[r2SCAN + spin-orbit coupling] ZnInAlO4 in Cmcm, #63, hole-type charge carriers: thermoelectric power at 600 K and a carrier density of 1e+18 cm⁻³ = 722 uV/K, thermoelectric power at 600 K and a carrier density of 1e+19 cm⁻³ = 524 uV/K, thermoelectric power at 600 K and a carrier density of 1e+20 cm⁻³ = 328 uV/K, thermoelectric power at 600 K and a carrier density of 1e+21 cm⁻³ = 154 uV/K